First-principles data

TiTa2Nb2Ru5 [P4/mmm], +3% biaxial strain in the (001) plane by PET-MAD-S 1.6 (machine-learned potential) => volume 15.9 Å³/atom
Zr₂NbN₃ [C2/c] by PBE => formation energy -1.51 eV/atom